First-principles data

Calculations on CaMgLa2 in P4mm, tetragonal with GGA-PBEsol yield a bulk modulus B of 25 GPa.
With MACE-MPA-0 (machine-learned potential), we obtain for Ag2CdO4 in I4_1/a, tetragonal a bulk modulus B of 93 GPa.
With r2SCAN meta-GGA, we obtain for In3Al4P2As5 in Cm, monoclinic a bulk modulus B of 71 GPa.
With PET-MAD-S 1.6 (machine-learned potential), we obtain for LuGaC in P2_1/m, monoclinic a bulk modulus B of 110 GPa.
With PET-OMat-S (machine-learned potential), we obtain for Nb3CoSb in P2_1/m, monoclinic a bulk modulus B of 146 GPa.
With GGA-PBEsol, we obtain for ZrNb2CrC4 in R3m, rhombohedral a bulk modulus B of 281 GPa.
Calculations on Ba4AsSe2 in Cmcm with GGA-PBEsol yield a bulk modulus B of 32 GPa.
With GGA-PBEsol, we obtain for CaNiSiGe2 in I4mm, tetragonal a bulk modulus B of 94 GPa.
Calculations on Sc4SiSe3 in I4/mmm, tetragonal with SevenNet-0 (machine-learned potential) yield a bulk modulus B of 75 GPa.
With rev-vdW-DF2, we obtain for SnGe2SSe5 in Cm, monoclinic a bulk modulus B of 35 GPa.
With SevenNet-l3i5 (machine-learned potential), we obtain for BaSrLa2Al4O12 in I4/mmm, tetragonal a bulk modulus B of 172 GPa.
With MACE-MPA-0 (machine-learned potential), we obtain for SrCa2Ga2 in P4/mbm, tetragonal (remark: doubtful: it relaxed to a cell whose proportions differ from the given one's by over 8%) a bulk modulus B of 29 GPa.